Relaxed structures from a DFT study of Ga on As's site at the Ga core of the perfect 60° dislocation in GaAs (F-43m)

They can include metastable forms and reference structures, such as a clean host or a free molecule. Learned potentials proposed many of the starting structures, and made any amorphous part.

The defect in the dipole's cell (As287Ga289), relaxed in r2SCAN:
576
Lattice="18.9511 -19.7375 -0.8986 22.6495 19.7375 0.508 0 0 16.0337" pbc="T T T"
As 24.83 -0.437 -0.223
As 23.017 -3.706 0.016
Ga 18.341 -2.871 -0.001
Ga 25.326 -2.873 0.019
Ga 23.182 -6.171 0.144
As 16.101 -3.742 0.084
As 20.647 -16.863 0.208
Ga 23.026 -16.027 0.205
As 23.189 -13.559 0.235
As 25.603 -10.275 0.232
Ga 20.928 -9.451 0.223
As 20.874 -6.989 0.164
As 27.956 -6.923 0.21
Ga 16.27 -6.186 0.222
As 30.337 -3.438 0.192
Ga 16.126 -16.036 0.265
As 16.279 -13.58 0.325
Ga 25.553 -12.766 0.253
Ga 18.582 -12.74 0.264
As 18.624 -10.282 0.266
Ga 27.949 -9.442 0.274
Ga 30.3 -5.996 0.276
Ga 14.072 -9.475 0.383
As 14.013 -7.052 0.387
Ga 11.644 -3.012 0.412
As 11.138 -0.637 0.384
As 11.789 -10.285 0.509
Ga 32.878 -2.74 0.495
Ga 9.472 -6.367 0.617
As 7.158 -7.051 0.721
As 9.47 -3.984 0.744
As 40.427 -0.441 0.661
As 33.506 -0.317 0.738
Ga 35.915 0.448 0.691
As 36.464 2.872 0.836
Ga 5.159 -2.865 0.873
Ga 1.197 0.437 1.045
Ga 32.142 3.971 1.007
Ga 34.448 7.047 0.959
As 5.705 -0.446 1.07
Ga 8.13 0.33 1.065
As 8.822 2.743 1.138
As 29.907 3.109 1.144
As 32.136 6.36 1.059
Ga 27.564 7.068 1.239
Ga 29.817 10.279 1.159
Ga 11.358 3.455 1.269
As 11.317 6.004 1.255
Ga 13.654 6.929 1.333
As 13.652 9.448 1.28
As 27.524 9.489 1.251
Ga 22.968 10.168 1.272
Ga 25.301 13.561 1.329
Ga 25.454 3.741 1.418
As 18.457 6.21 1.425
As 25.315 6.183 1.357
Ga 20.608 9.453 1.39
Ga 16.005 10.264 1.355
As 22.997 12.668 1.364
As 16.062 12.758 1.356
Ga 18.429 13.548 1.396
As 25.492 16.021 1.413
As 16.27 2.862 1.471
As 23.219 2.852 1.516
Ga 18.586 3.722 1.506
Ga 20.833 7.006 1.482
As 18.617 16.02 1.457
Ga 20.991 16.856 1.461
As 14.455 -0.52 1.55
Ga 16.695 0.405 1.675
Ga 23.632 0.415 1.74
As 21.368 -0.436 1.757
As 28.279 -0.361 1.778
As 19.521 -3.71 2.026
Ga 21.8 -2.879 1.99
As 26.607 -3.659 2.067
Ga 14.939 -2.913 2.07
Ga 28.952 -2.774 2.125
Ga 30.273 0.903 2.067
Ga 19.539 -16.024 2.219
Ga 22.041 -12.734 2.24
As 22.092 -10.267 2.229
Ga 24.421 -9.453 2.226
As 17.422 -7.007 2.226
As 24.388 -6.977 2.164
Ga 19.701 -6.167 2.16
Ga 26.717 -6.14 2.189
As 17.203 -16.884 2.256
As 19.711 -13.564 2.261
Ga 15.185 -12.727 2.343
As 29.111 -10.319 2.298
Ga 17.486 -9.455 2.274
As 31.472 -6.888 2.311
As 15.202 -10.291 2.373
Ga 12.874 -6.255 2.407
As 12.752 -3.84 2.396
Ga 10.643 -9.516 2.534
Ga 33.853 -6.127 2.454
As 34.013 -3.639 2.505
As 10.615 -7.117 2.595
Ga 36.45 -2.862 2.565
Ga 6.061 -6.213 2.747
As 36.97 -0.428 2.684
Ga 39.353 0.418 2.673
Ga 8.454 -3.095 2.789
Ga 32.575 0.731 2.784
As 6.151 -3.782 2.852
Ga 35.466 3.793 2.859
As 35.544 6.216 2.941
As 2.268 -0.425 3.041
As 33.177 3.087 2.979
As 9.042 -0.728 3.092
Ga 4.645 0.431 3.071
As 5.204 2.86 3.105
Ga 7.652 3.619 3.137
Ga 31 7.116 3.086
As 30.968 9.518 3.142
Ga 28.766 3.902 3.167
As 7.758 6.111 3.163
As 28.723 6.309 3.227
Ga 10.138 6.89 3.237
As 12.67 2.709 3.313
As 24.101 9.442 3.331
Ga 19.467 10.192 3.349
Ga 12.481 10.317 3.264
Ga 26.388 10.293 3.269
As 26.409 12.73 3.319
Ga 13.147 0.243 3.434
As 26.604 2.909 3.429
Ga 14.991 3.645 3.433
As 14.88 6.126 3.362
Ga 17.207 6.986 3.406
Ga 24.175 6.996 3.382
As 17.121 9.456 3.408
As 19.547 12.699 3.403
Ga 21.872 13.525 3.374
As 22.09 15.998 3.448
Ga 24.422 16.875 3.431
As 19.773 2.864 3.535
Ga 22.067 3.664 3.528
As 21.911 6.106 3.471
As 17.903 -0.437 3.727
Ga 20.167 0.413 3.723
Ga 27.05 0.495 3.731
As 24.829 -0.438 3.79
As 23.017 -3.707 4.025
Ga 18.34 -2.875 4.008
Ga 25.326 -2.873 4.028
As 16.099 -3.745 4.093
As 20.646 -16.864 4.214
Ga 23.025 -16.028 4.213
As 23.189 -13.56 4.244
As 25.602 -10.276 4.241
Ga 20.928 -9.451 4.23
As 20.874 -6.989 4.172
As 27.955 -6.922 4.219
Ga 16.269 -6.188 4.23
Ga 23.182 -6.171 4.152
As 30.337 -3.437 4.201
Ga 16.127 -16.035 4.273
As 16.279 -13.579 4.332
Ga 25.553 -12.767 4.261
Ga 18.583 -12.74 4.272
As 18.624 -10.282 4.274
Ga 27.948 -9.442 4.283
Ga 30.298 -5.995 4.284
Ga 14.072 -9.475 4.39
As 14.012 -7.052 4.395
Ga 11.641 -3.013 4.421
As 11.133 -0.639 4.389
As 11.788 -10.284 4.516
Ga 32.877 -2.74 4.502
Ga 9.469 -6.367 4.624
As 7.155 -7.051 4.728
As 40.427 -0.444 4.666
As 33.504 -0.317 4.745
Ga 35.914 0.448 4.699
As 9.467 -3.985 4.751
As 36.464 2.872 4.843
Ga 5.161 -2.862 4.882
Ga 32.143 3.97 5.014
Ga 34.448 7.048 4.965
As 5.705 -0.444 5.078
Ga 8.129 0.332 5.074
Ga 1.197 0.435 5.051
As 8.822 2.743 5.147
As 32.136 6.359 5.067
As 29.909 3.108 5.152
Ga 29.813 10.28 5.166
Ga 11.357 3.454 5.279
As 11.312 6.002 5.264
Ga 13.649 6.926 5.343
Ga 27.573 7.071 5.253
As 13.622 9.444 5.304
As 27.521 9.49 5.261
Ga 22.945 10.265 5.341
Ga 25.315 13.578 5.342
Ga 25.456 3.735 5.432
As 18.407 6.16 5.426
As 25.331 6.177 5.376
Ga 20.717 6.992 5.437
As 20.638 9.447 5.399
Ga 15.957 10.271 5.385
As 23.014 12.726 5.376
As 16.052 12.76 5.37
Ga 18.416 13.556 5.394
As 25.496 16.032 5.422
As 16.256 2.841 5.479
As 23.228 2.836 5.544
Ga 18.559 3.698 5.513
As 18.615 16.026 5.466
Ga 20.993 16.852 5.463
As 14.446 -0.536 5.557
Ga 16.676 0.395 5.683
As 21.368 -0.44 5.768
As 28.278 -0.36 5.787
Ga 23.633 0.405 5.76
As 19.519 -3.713 6.035
Ga 21.797 -2.881 5.999
As 26.605 -3.659 6.077
Ga 14.93 -2.922 6.08
Ga 28.951 -2.773 6.134
Ga 30.273 0.902 6.077
Ga 19.539 -16.025 6.227
Ga 22.04 -12.734 6.248
As 22.09 -10.268 6.238
Ga 24.42 -9.453 6.235
As 17.42 -7.009 6.235
As 24.387 -6.977 6.173
Ga 19.699 -6.168 6.168
Ga 26.715 -6.139 6.198
As 17.203 -16.884 6.263
As 19.711 -13.564 6.269
Ga 15.186 -12.726 6.35
As 29.1 -10.32 6.313
Ga 17.486 -9.456 6.282
As 31.468 -6.888 6.322
As 15.202 -10.291 6.38
Ga 12.868 -6.26 6.416
As 12.747 -3.847 6.404
Ga 10.639 -9.517 6.542
Ga 33.848 -6.121 6.465
As 34.011 -3.634 6.515
As 10.61 -7.12 6.602
Ga 36.449 -2.857 6.575
As 36.97 -0.425 6.692
Ga 39.354 0.417 6.68
Ga 6.065 -6.21 6.758
Ga 8.455 -3.094 6.799
Ga 32.576 0.732 6.793
As 6.154 -3.779 6.86
Ga 35.467 3.796 6.864
As 35.544 6.218 6.947
As 33.178 3.088 6.986
As 9.045 -0.727 7.1
As 2.269 -0.42 7.05
Ga 4.646 0.433 7.081
As 5.204 2.861 7.114
Ga 7.651 3.619 7.145
Ga 31.004 7.115 7.095
As 30.966 9.516 7.149
Ga 28.769 3.901 7.175
As 7.757 6.111 7.172
As 28.729 6.308 7.239
Ga 10.135 6.889 7.248
As 12.669 2.709 7.322
As 24.106 9.453 7.339
Ga 12.465 10.318 7.283
Ga 26.386 10.3 7.279
As 26.419 12.737 7.329
Ga 13.145 0.24 7.44
As 26.609 2.908 7.44
Ga 14.99 3.643 7.44
As 14.878 6.127 7.372
As 21.887 6.156 7.442
Ga 17.208 6.973 7.416
Ga 24.164 7.005 7.374
As 17.17 9.449 7.382
Ga 19.507 10.256 7.401
As 19.561 12.727 7.401
Ga 21.891 13.555 7.393
Ga 24.426 16.883 7.443
As 19.769 2.861 7.54
Ga 22.045 3.703 7.518
As 22.092 16.016 7.462
As 17.9 -0.441 7.733
Ga 20.161 0.415 7.729
Ga 27.05 0.493 7.741
As 24.832 -0.441 7.804
As 23.016 -3.708 8.034
Ga 18.335 -2.875 8.017
Ga 25.325 -2.876 8.04
As 16.098 -3.749 8.102
As 20.646 -16.862 8.224
Ga 23.025 -16.027 8.222
Ga 20.927 -9.451 8.239
As 20.873 -6.99 8.181
As 27.953 -6.923 8.227
Ga 16.266 -6.189 8.238
Ga 23.18 -6.171 8.161
As 30.335 -3.436 8.208
Ga 16.127 -16.034 8.28
As 16.279 -13.579 8.341
As 23.188 -13.56 8.253
Ga 25.552 -12.767 8.27
Ga 18.582 -12.74 8.28
As 18.623 -10.283 8.282
As 25.597 -10.276 8.252
Ga 27.94 -9.442 8.294
Ga 30.295 -5.993 8.293
Ga 14.072 -9.476 8.398
As 14.01 -7.054 8.404
Ga 11.641 -3.016 8.431
As 11.135 -0.642 8.4
As 11.789 -10.286 8.522
Ga 32.874 -2.735 8.511
Ga 9.47 -6.368 8.635
As 7.159 -7.05 8.737
As 40.427 -0.438 8.677
Ga 35.913 0.457 8.704
As 9.468 -3.986 8.76
As 33.506 -0.314 8.753
As 36.464 2.879 8.85
Ga 5.164 -2.859 8.89
Ga 32.146 3.969 9.022
Ga 34.45 7.046 8.974
As 5.706 -0.443 9.087
Ga 8.131 0.33 9.082
Ga 1.197 0.439 9.061
As 32.14 6.357 9.075
As 8.821 2.743 9.155
As 29.914 3.104 9.159
Ga 29.814 10.28 9.174
Ga 11.357 3.454 9.286
As 11.314 6.003 9.273
Ga 27.567 7.072 9.257
As 13.65 9.448 9.3
As 27.524 9.492 9.264
Ga 25.452 3.741 9.433
As 18.408 6.159 9.437
As 25.32 6.184 9.372
Ga 13.651 6.927 9.352
Ga 20.718 6.986 9.44
As 20.667 9.445 9.401
Ga 15.999 10.271 9.378
Ga 22.972 10.274 9.356
As 23.021 12.733 9.39
As 16.058 12.762 9.373
Ga 18.421 13.558 9.407
Ga 25.324 13.582 9.351
As 25.499 16.036 9.432
As 16.256 2.841 9.487
As 23.217 2.859 9.536
Ga 18.559 3.695 9.519
As 18.616 16.026 9.471
Ga 20.993 16.861 9.477
As 14.446 -0.538 9.565
Ga 16.675 0.393 9.689
As 21.365 -0.438 9.774
As 28.282 -0.364 9.794
Ga 23.623 0.421 9.76
As 19.519 -3.713 10.043
Ga 21.795 -2.878 10.007
As 26.607 -3.662 10.086
Ga 14.931 -2.923 10.088
Ga 28.952 -2.776 10.143
Ga 30.276 0.899 10.085
Ga 19.539 -16.023 10.236
As 22.089 -10.268 10.247
Ga 24.418 -9.453 10.245
As 17.419 -7.01 10.243
As 24.386 -6.977 10.182
Ga 19.698 -6.167 10.176
Ga 26.715 -6.14 10.208
As 17.203 -16.882 10.273
As 19.71 -13.564 10.278
Ga 22.039 -12.734 10.258
As 29.109 -10.319 10.314
Ga 17.484 -9.456 10.291
As 31.469 -6.886 10.326
Ga 15.185 -12.727 10.36
As 15.2 -10.292 10.389
Ga 12.869 -6.26 10.426
As 12.749 -3.848 10.414
Ga 10.645 -9.518 10.549
Ga 33.847 -6.119 10.471
As 34.01 -3.632 10.519
As 10.613 -7.12 10.611
Ga 36.444 -2.844 10.574
As 36.969 -0.416 10.696
Ga 39.354 0.422 10.69
Ga 6.07 -6.209 10.766
Ga 8.457 -3.093 10.806
Ga 32.578 0.731 10.803
As 6.156 -3.778 10.869
Ga 35.467 3.794 10.876
As 33.178 3.087 10.997
As 35.544 6.216 10.959
As 9.047 -0.726 11.109
As 2.269 -0.418 11.06
Ga 4.647 0.434 11.09
As 5.205 2.862 11.123
Ga 31.004 7.115 11.101
Ga 7.653 3.62 11.154
Ga 28.77 3.898 11.179
As 7.759 6.112 11.181
As 28.729 6.305 11.238
As 30.975 9.516 11.151
As 12.671 2.711 11.329
Ga 10.139 6.891 11.256
Ga 12.477 10.32 11.28
Ga 26.396 10.302 11.284
As 26.423 12.738 11.338
Ga 13.145 0.242 11.447
As 26.609 2.904 11.438
Ga 14.991 3.646 11.447
As 14.883 6.13 11.38
Ga 17.213 6.978 11.429
Ga 24.166 7.005 11.378
As 17.178 9.454 11.392
As 24.118 9.454 11.35
Ga 19.515 10.267 11.4
As 19.564 12.736 11.41
Ga 21.896 13.559 11.408
As 19.771 2.865 11.549
Ga 22.045 3.712 11.523
As 21.886 6.166 11.453
As 22.094 16.02 11.472
Ga 24.428 16.885 11.453
As 17.901 -0.439 11.741
Ga 20.161 0.419 11.736
Ga 27.051 0.491 11.744
As 24.83 -0.439 11.802
As 23.016 -3.707 12.041
Ga 18.336 -2.873 12.024
Ga 25.324 -2.874 12.044
As 16.1 -3.748 12.11
As 20.646 -16.862 12.233
Ga 23.026 -16.027 12.23
Ga 20.925 -9.45 12.249
As 20.872 -6.989 12.189
As 27.956 -6.923 12.236
Ga 16.267 -6.189 12.247
Ga 23.179 -6.17 12.169
As 30.337 -3.438 12.218
Ga 16.126 -16.035 12.291
As 23.189 -13.559 12.261
Ga 25.553 -12.766 12.278
Ga 18.581 -12.74 12.29
As 18.622 -10.283 12.292
As 25.602 -10.275 12.258
Ga 27.949 -9.442 12.3
Ga 30.299 -5.995 12.302
As 16.278 -13.58 12.351
Ga 14.071 -9.477 12.409
As 14.012 -7.054 12.413
Ga 11.643 -3.013 12.438
As 11.136 -0.64 12.408
As 11.787 -10.285 12.533
Ga 32.877 -2.739 12.52
Ga 9.473 -6.366 12.643
As 7.16 -7.05 12.746
As 40.427 -0.437 12.686
Ga 35.915 0.448 12.717
As 9.47 -3.984 12.769
As 33.506 -0.317 12.764
Ga 5.166 -2.859 12.898
As 36.464 2.872 12.862
Ga 32.143 3.97 13.032
Ga 34.447 7.047 12.984
As 5.707 -0.442 13.096
Ga 8.132 0.334 13.09
Ga 1.197 0.438 13.07
As 32.136 6.359 13.084
As 8.824 2.745 13.164
As 29.909 3.107 13.169
Ga 29.83 10.28 13.176
Ga 11.362 3.457 13.295
As 11.319 6.006 13.281
Ga 27.574 7.068 13.259
As 13.646 9.45 13.302
As 27.546 9.487 13.259
Ga 25.457 3.731 13.434
As 18.414 6.168 13.448
As 25.331 6.172 13.367
Ga 13.658 6.932 13.362
As 20.656 9.467 13.404
Ga 15.992 10.277 13.387
Ga 22.967 10.27 13.36
As 23.022 12.731 13.402
As 16.056 12.768 13.375
Ga 18.409 13.59 13.402
Ga 25.323 13.581 13.358
As 25.5 16.036 13.442
As 16.259 2.846 13.494
As 23.222 2.851 13.533
Ga 18.562 3.705 13.526
Ga 20.719 7.011 13.455
As 18.611 16.049 13.468
Ga 20.992 16.862 13.487
As 14.447 -0.534 13.574
Ga 16.677 0.399 13.695
As 21.367 -0.435 13.782
As 28.279 -0.361 13.803
Ga 23.629 0.415 13.763
Ga 21.797 -2.878 14.015
As 19.52 -3.711 14.051
As 26.606 -3.659 14.092
Ga 14.932 -2.919 14.095
Ga 30.274 0.901 14.093
Ga 19.539 -16.024 14.245
As 24.387 -6.976 14.189
Ga 19.699 -6.167 14.185
Ga 26.716 -6.139 14.215
Ga 28.952 -2.774 14.151
As 17.203 -16.884 14.282
As 19.711 -13.564 14.287
Ga 22.04 -12.734 14.266
As 22.091 -10.267 14.255
As 29.112 -10.319 14.323
Ga 17.484 -9.456 14.3
Ga 24.421 -9.453 14.252
As 17.421 -7.008 14.252
As 31.474 -6.888 14.336
Ga 15.184 -12.727 14.369
As 15.201 -10.292 14.398
Ga 12.87 -6.26 14.434
As 12.749 -3.846 14.421
Ga 33.855 -6.125 14.482
As 34.013 -3.637 14.531
Ga 10.642 -9.518 14.561
As 10.613 -7.12 14.62
Ga 36.45 -2.861 14.592
As 36.971 -0.428 14.711
Ga 39.353 0.418 14.7
Ga 6.07 -6.208 14.774
Ga 8.46 -3.091 14.815
Ga 32.576 0.731 14.812
As 6.157 -3.777 14.878
Ga 35.466 3.793 14.885
As 33.176 3.087 15.005
As 35.543 6.215 14.967
As 9.049 -0.723 15.116
As 2.271 -0.419 15.069
Ga 4.647 0.434 15.099
As 5.205 2.862 15.131
Ga 31 7.116 15.112
Ga 7.653 3.62 15.162
Ga 28.766 3.902 15.19
As 7.759 6.112 15.188
As 30.968 9.517 15.166
As 12.677 2.716 15.34
As 28.723 6.309 15.251
Ga 10.139 6.89 15.263
As 24.163 9.434 15.324
Ga 12.482 10.317 15.29
Ga 26.43 10.298 15.277
As 26.421 12.733 15.346
As 14.897 6.141 15.391
Ga 17.231 7.007 15.442
Ga 24.176 6.986 15.369
As 17.192 9.479 15.383
As 19.545 12.772 15.386
Ga 21.884 13.555 15.417
Ga 13.152 0.247 15.458
As 26.604 2.909 15.451
Ga 15 3.656 15.455
Ga 22.06 3.699 15.524
As 21.892 6.154 15.457
Ga 19.556 10.312 15.453
As 22.096 16.018 15.481
Ga 24.427 16.884 15.461
As 19.774 2.873 15.557
As 17.904 -0.433 15.748
Ga 20.168 0.42 15.746
Ga 27.05 0.495 15.755
